Q: What does DFT (r2SCAN) give for In incorporated on the Sn sublattice in GeMo3Nb3Sn (#146) (on 1 of 4 sublattice sites)?
A: The density of states within about 0.4 eV of the Fermi level is 0.470 states/eV per atom.

Task: estimate the DFT (PBEsol) result for N incorporated on the As sublattice (site 6 of 6) in As6GaIn5 (#156) (on 1 of 18 sublattice sites).
Answer: substitution energy 1.03 eV

Q: What does DFT (PBEsol) give for the (110) surface of Fe2NiP (I-4) (12.5 Å film)?
A: The density of states within about 0.2 eV of the Fermi level is 0.805 states/eV per atom, the spin polarisation near the Fermi level is -25.23 % and the largest spin moment on one atom is 2.356 μB.

Q: What does r2SCAN+D3(BJ) give for a 2D slab of vanadium diselenide (#64) (thickness of 4 layers)?
A: The cleavage energy is 0.45 J/m2.

Q: What does rev-vdW-DF2 give for the (100) surface of SrAg2Al2 (I4/mmm) (8.7 Å film) (remark: doubtful)?
A: The density of states within about 0.2 eV of the Fermi level is 0.628 states/eV per atom.

Task: estimate the hybrid DFT (HSE06) result for In incorporated on the Zn sublattice (site 1 of 4) in Cd2S3Se3Zn4 (#6) (on 1 of 8 sublattice sites) (remark: doubtful: it includes the strain energy of another functional's geometry).
Answer: substitution energy 1.71 eV

Q: What does hybrid DFT (HSE06) give for a neutral missing Cu atom (next to 2 Cu) in Cu3La3Pd (#44) (cell size N_atoms = 35)?
A: The density of states within about 0.4 eV of the Fermi level is 0.699 states/eV per atom.

Q: What does SevenNet-l3i5 (machine-learned potential) give for CuK4RbSb2 (#166)?
A: The volume is 37.7 Å³/atom.

Q: What does hybrid DFT (HSE06) give for C3TaTi3 (#63)?
A: The formation energy is -0.90 eV/atom.

Task: estimate the hybrid DFT (HSE06) result for a neutral O interstitial in Cs2InCrBr6 (Fm-3m) (30-atom cell) (remark: not the ground state; doubtful: two programs disagree under PBEsol).
Answer: largest spin moment on one atom 3.667 μB

Q: What does DFT (r2SCAN) give for Fe incorporated on the Zr sublattice in rock-salt zirconium mononitride (on 1 of 16 sublattice sites)?
A: The density of states within about 0.4 eV of the Fermi level is 0.334 states/eV per atom, the spin polarisation near the Fermi level is -4.27 %, the net spin moment of the cell is 3.644 μB and the largest spin moment on one atom is 3.369 μB.

Q: What does DFT (LDA) give for a neutral missing Si atom (site 2 of 2) in NiSi3Zr2 (#69) (cell size N_atoms = 24)?
A: The density of states within about 0.4 eV of the Fermi level is 0.458 states/eV per atom.

Q: What does PET-OMat-S (machine-learned potential) give for Ir2Rh7 (#162)?
A: The lowest optical phonon at the zone centre (negative if imaginary) is 101.0 cm⁻¹.

Q: What does r2SCAN+rVV10 give for AsP2S6 (#162)?
A: The volume is 19.0 Å³/atom.

Task: estimate the MS-B86bl result for Ag2SiSTe2 (Cmc21).
Answer: mean electron effective mass 0.14 m_e

Q: What does optB86b-vdW give for the (001) surface of SnS (P4/nmm) (5.7 Å film)?
A: The electron affinity is 3.28 eV.
Experimentally, SnS (Pnma) has an electron affinity of 3.65 eV (single crystal, 300 K, XPS and IPES).